According to DFT (PBE), wurtzite LiCl(11-20) surface (slab thickness = 11.8 Å) has an electron affinity (EA) of 1.72 eV.
Measurements on Cs2O (R-3m) find an electron affinity of 0.6 eV. At the HSEsol level, anti-CdCl2-type Cs2O(11-20) surface (slab thickness = 8.2 Å) shows an electron affinity (EA) of 0.96 eV.